HfO2 [Pca21], Mg on Hf's site next to Mg on Hf's site, charge -1, spin 1/2, about C1 symmetry, nucleus: O with 1 O at 1.33 Å, 1 Mg at 2.06 Å and 1 Hf at 2.30 Å, with the most spin by HSE06 hybrid DFT (remark: this charge is never the stable one; the electron may be partly the host's own; the sign means little, as η is near 1) → quadrupole coupling eQVzz/h of ¹⁷O 13.8 MHz, field-gradient asymmetry η 0.96